Calculations on an isolated pair of neutral Br and Rb atoms (lowest electronic state found, relative to the separate atoms) with scalar-relativistic LDA (remark: not checked against measurements) yield an interatomic potential at 0.3 Å of 8265.1 eV, an interatomic potential at 0.35 Å of 5589.2 eV, an interatomic potential at 0.4 Å of 3873.1 eV, an interatomic potential at 0.45 Å of 2773.5 eV, an interatomic potential at 0.5 Å of 2060.7 eV and an interatomic potential at 0.6 Å of 1131.0 eV.
Calculations on B at the Σ7 (321) symmetric tilt boundary with a [-111] tilt axis in bcc tungsten (boundary loaded with 1.06 solute atoms per nm²) with DFT (PBEsol) (remark: the same calculation in r2SCAN missed its lab check) yield a segregation energy at the most favorable segregation site, referenced to the lowest-energy bulk W site (negative means segregation is favorable) of -3.49 eV.
With rev-vdW-DF2//r2SCAN+rVV10, we obtain for the reaction In* + F* + HCOOH(g) → In(HCOO)* + HF(g) at a top In atom (originally bonded to 6 F) on InF3(01-12) surface (1.17 nm² supercell) (remark: not checked against measurements) a ΔE_uptake of the ligand of -0.59 eV.
With HSE06 hybrid DFT, we obtain for the Ti-H pair (Ti_Hf–H_i) in ordered Hf0.5Zr0.5O2 (#7) (chemically ordered alloy, most stable configuration at every charge state) (remark: not checked against measurements) a relaxation volume in charge state -2 with the Fermi level at the valence band maximum of 2.7 Å³ and a defect relaxation volume in charge state -2 at EF = E_CBM of -0.8 Å³.
Calculations on a suspended 0.8 nm diameter [110]-oriented nanowire of intermetallic IrAl (#221) (16 atoms per unit cell, composition Al8Ir8, T = 300 K, transport along the wire axis) with RPBE on rescaled r2SCAN geometries (remark: not checked against measurements) yield a conductance in the ballistic limit of 4.33 G₀, a Sharvin conductance per unit area of 0.646 ×10¹⁵ S/m², a per-area ballistic conductance ratio (G/A)/(G/A)_bulk of 2.01 and an electrical conductivity normalized to the bulk value for the same constant relaxation time of 1.53.
With PBEsol + Boltzmann transport with a constant mean free path, we obtain for RuAl2 (I4/mmm) (r2SCAN structure) (remark: not checked against measurements; its Fermi surface is small, so slight doping could change this greatly; it has a gap, or nearly one, in some functional, so may be no metal) a transverse Lorentz-force magnetoresistance Δρ/ρ (mean over three axes, B × MFP = 100 T nm) of 2.5 %, a transverse Lorentz-force magnetoresistance Δρ/ρ (mean over three axes, B × MFP = 1000 T nm) of 180 %, a longitudinal orbital magnetoresistance Δρ/ρ at Bℓ = 100 T nm, averaged over three axes of 0.12 % and a longitudinal orbital magnetoresistance Δρ/ρ at Bℓ = 1000 T nm, averaged over three axes of 2.9 %.
Calculations on pseudomorphic molybdenum on a bare TiC (100) surface (3 ML) with r2SCAN+rVV10 yield a WF of 4.06 eV, a shortest distance between the first layer and substrate C atoms of 2.06 Å, an average Bader charge of the first-layer atoms of 0.24 e, a layer-resolved Hirshfeld spin moment per atom of the top layer, absolute value of 0.75 μ_B and a d-band center of the top layer relative to the Fermi level of -0.13 eV.
Calculations on Cl incorporated on the C sublattice in 3C-SiC (net charge +1 per defect, number density 1 x 10^20/cm^3, scattering by free charge carriers excluded) with r2SCAN + T-matrix and Boltzmann transport (remark: this method missed its lab check on dopants that give free carriers; the defect's scattering is probably a little low; may not be converged in the phonon mesh) yield a LTC at room temperature with the defect modelled solely by changes in interatomic force constants of 256 W/mK.
Calculations on the gas-phase ligand exchange RhCl(PF3)2 + AlH(CH3)2 → RhH(PF3)2 + Al(CH3)2Cl with collision theory for hard spheres 5 Å across (remark: not checked against measurements; no saddle was found, and the real rate may be far lower; the pair may be trapped as a complex) yield a log10 of an upper bound on the high-pressure-limit rate coefficient in cm³ molecule⁻¹ s⁻¹ at 100 °C of -9.5, a log10 of an upper bound on the high-pressure-limit rate coefficient in cm³ molecule⁻¹ s⁻¹ at 200 °C of -9.4, a log10 of an upper bound on the high-pressure-limit rate coefficient in cm³ molecule⁻¹ s⁻¹ at 300 °C of -9.4 and a log10 of an upper bound on the high-pressure-limit rate coefficient in cm³ molecule⁻¹ s⁻¹ at 400 °C of -9.4.
With TASK, we obtain for intermetallic LaCu2 (#191) (remark: not checked against measurements) a spin-summed Fermi surface area of 26.9 Å⁻², a ⟨vF⟩ of 6.82 ×10⁵ m/s and a Fermi-level DOS per atom of 0.532 states/(eV atom).
With r2SCAN meta-GGA, we obtain for wz-ZnO with a cation-site Be concentration of 25% ((0001) film, -1% biaxial strain, one Zn36Be12O48 SQS, single-domain) (remark: not checked against measurements) a stiffness tensor element c11 of 249 GPa, a stiffness tensor element c12 of 136 GPa, a stiffness tensor element c13 of 114 GPa, a stiffness tensor element c33 of 254 GPa and a stiffness tensor element c44 of 50 GPa.
Calculations on the gas-phase insertion pathway from SiH(CH3)3 + SiHCl to CH3Si(CH3)2SiH2Cl with ωB97X-D3(BJ) yield a distance in the product between the formerly bonded Si and H atoms of 3.24 Å, a Si-H Mayer BO (cleaved bond, product) of 0.00, a Si-Si distance (new bond in the product) of 2.33 Å, a Si-Si Mayer bond order (new bond in the product) of 0.91, a r_Si–H (new bond, product geometry) of 1.49 Å and a BO_Mayer(Si–H) of the new bond in the product of 0.94.